C18H8S4 (P21/c) by DFT-LDA => hole mass (harmonic mean over directions) 1.574 m_e
LuInPbCl6 (P312, no. 149) by HSE06 hybrid DFT => volume 34.3 Å³/atom
Al2SiSe (I-42d, no. 122), under 4 GPa by r2SCAN meta-GGA => volume 22.1 Å³/atom
FePt6Ni (P4/mmm), -2% biaxial strain in the (001) plane by DFT (PBEsol) => lattice constant a 3.763 Å, lattice constant c 7.831 Å, density 19.24 g/cm³, mean distance to the nearest neighbour 2.661 Å, shortest distance from Fe to its first shell of neighbours 2.661 Å, longest distance from Fe to its first shell of neighbours 2.713 Å
Mn5V3 (Cmmm, no. 65) by MACE-MPA-0 (machine-learned potential) => bulk modulus 198 GPa
C2H6Cl5TaTe (Cmc2_1, no. 36), under 1 GPa by r2SCAN+rVV10 => hole mass (harmonic mean over directions) 1.498 m_e
C10H8Br2F2Sb2Pt (P-1, no. 2), +2% biaxial strain parallel to (100), zero out-of-plane strain by r2SCAN+D3(BJ) => energy relative to the unstrained cell 1.210 meV/atom, mean in-plane stress, positive in tension 0.685 GPa
MnZn3Te4 (R3m, no. 160), parallel (FM) spin order by HSE06 hybrid DFT => calculated band gap 1.96 eV
PtIn2 (I4/mcm), on the lattice of RhIn2 by MACE-MPA-0 (machine-learned potential) => shear modulus (Hill average) 31.02 GPa, Young's modulus (Hill average) 83.93 GPa, elastic constant C11 156.8 GPa, elastic constant C12 98.07 GPa, elastic constant C13 72.89 GPa, elastic constant C33 98.02 GPa
LaRuCoSi2 (I-4m2) by DFT (PBEsol) => density of states within about 0.2 eV of the Fermi level 0.535 states/eV per atom
full-Heusler Co2MnGa, uniaxial strain ∥ [110]: -2.4% by PBEsol+DMFT => largest lasting moment of a d shell in the paramagnet 3.193 μB, largest instantaneous moment of a d shell 3.424 μB
Nb2TaMo6 (C2/m), -4.5% uniaxial strain along [100], other dimensions held by DFT (PBEsol) => density of states within about 0.2 eV of the Fermi level 0.502 states/eV per atom, energy relative to the unstrained cell 45.06 meV/atom, uniaxial stress, positive in tension -20.67 GPa